Formula & Symmetry & System & Theory & Remark & Result & lab value \\
\hline
Sc2Ge2O5 & P-3m1 & - & SG4 & doubtful & m_h* (harmonic average over directions) 1.005 mₑ & - \\
Ga2SeS & - & atomically thin sheet & r2SCAN & - & m_h* (harmonic average over directions) 3.041 mₑ & - \\
C18H12N4 & P-1 & (001) in-plane biaxial strain of +1.5% & HSE06+D3 & doubtful & m_h* (harmonic average over directions) 1.042 mₑ & - \\
K3Tl2Br5 & I4/mmm & - & r2SCAN & - & m_h* (harmonic average over directions) 0.596 mₑ & - \\
In3Ga4AlAs8 & Pm & - & TASK & - & m_h* (harmonic average over directions) 0.180 mₑ; median energy of optical transitions 4.763 eV & - \\
Pb2AlNbO6 & Fm-3m & - & BEEF-vdW & - & m_h* (harmonic average over directions) 0.480 mₑ; Hill shear modulus 86.89 GPa; VRH-averaged elastic modulus E 222.1 GPa; elastic tensor component C11 250.5 GPa; elastic tensor component C12 124.8 GPa & - \\
LiLaTi2O6 & R3 & - & r2SCAN & doubtful & m_h* (harmonic average over directions) 3.018 mₑ & - \\
ScAuS2 & R-3m & - & r2SCAN & - & m_h* (harmonic average over directions) 0.535 mₑ & - \\
C12H12N2Se2 & P-1 & - & r2SCAN+D3(BJ) & doubtful & m_h* (harmonic average over directions) 1.886 mₑ & - \\
CaAl2SiO6 & Cc & - & PBEsol & doubtful & m_h* (harmonic average over directions) 8.109 mₑ & - \\
Ag3TlGa2S6 & I-4 & - & PBEsol & - & m_h* (harmonic average over directions) 0.187 mₑ; Hill shear modulus 18.97 GPa; VRH-averaged elastic modulus E 51.96 GPa; elastic tensor component C11 83.19 GPa; elastic tensor component C12 59.68 GPa & - \\
carbon dioxide (CO2) & Cmce & under 0.5 GPa pressure & SOGGA11 & - & m_h* (harmonic average over directions) 3.085 mₑ & - \\
In3Ga2P2Sb3 & C2 & - & r2SCAN & - & m_h* (harmonic average over directions) 0.084 mₑ & - \\
NaCuCdS2 & P3m1 & under 6 GPa pressure & PBEsol & doubtful & m_h* (harmonic average over directions) 0.289 mₑ & - \\
XeC2O4F2 & C2/m & (100) in-plane biaxial strain of -4.5% & rVV10 & doubtful & m_h* (harmonic average over directions) 3.267 mₑ & - \\
CaPbMo2O8 & I-4 & - & vdW-DF-C09 & - & m_h* (harmonic average over directions) 2.031 mₑ & - \\
Mg4Sn3S7 & Imm2 & - & GAM & - & m_h* (harmonic average over directions) 0.375 mₑ & - \\
rubidium uranate (Rb2UO4) & Cmmm & - & r2SCAN+D4 & - & m_h* (harmonic average over directions) 3.176 mₑ & - \\
KBaSb & P-62m & - & MS2 & - & m_h* (harmonic average over directions) 0.301 mₑ & - \\
C2F6Hg2O6Se2 & P-1 & under 1.5 GPa pressure & r2SCAN+D3(BJ) & doubtful & m_h* (harmonic average over directions) 3.211 mₑ & - \\
manganese iodide (MnI2) & C2/m & constrained to the MnAt2 lattice & rVV10 & - & m_h* (harmonic average over directions) 0.737 mₑ; highest spin moment of any atom 4.523 Bohr magnetons & unstrained MnI2 (CdI2 type, P-3m1): ordered moment 4.6 μB (for Mn, helimagnetic phase) \\
Ag2ZnGa2S5 & Cm & -0.5% biaxial strain in the (001) plane & WC & - & m_h* (harmonic average over directions) 0.773 mₑ & - \\
Mg6S4SeTe & Cm & - & LDA & doubtful & m_h* (harmonic average over directions) 0.535 mₑ & - \\
C24H22N2O4 & P-1 & - & TM & doubtful & m_h* (harmonic average over directions) 3.109 mₑ & - \\
Rb2CaSe2O8 & R-3m & (0001) in-plane biaxial strain of -2.25% & vdW-DF-C09 & - & m_h* (harmonic average over directions) 4.275 mₑ & - \\
SrTiIrGa & F-43m & - & r2SCAN & - & m_h* (harmonic average over directions) 0.486 mₑ & - \\
beta-TaNO & - & under 5 GPa pressure & PBEsol & - & m_h* (harmonic average over directions) 1.225 mₑ & - \\
lead molybdate (PbMoO4) & I4_1/amd & constrained to the BaMoO4 lattice & PBEsol & - & m_h* (harmonic average over directions) 0.808 mₑ & - \\
MgK2SnS4 & P-42m & on the lattice of MgAg2SnS4 & LDA & - & m_h* (harmonic average over directions) 1.960 mₑ & - \\
LiNbO3-type magnesium titanate & R3c & (0001) in-plane biaxial strain of -1% & AM05 & - & m_h* (harmonic average over directions) 1.790 mₑ & - \\
ScSeCl & Pmmn & - & MS1 & - & m_h* (harmonic average over directions) 0.589 mₑ; median energy of optical transitions 5.468 eV & - \\
C2H3AgClN & P21/m & at 0.5 GPa & r2SCAN+D3(BJ) & doubtful & m_h* (harmonic average over directions) 2.178 mₑ & - \\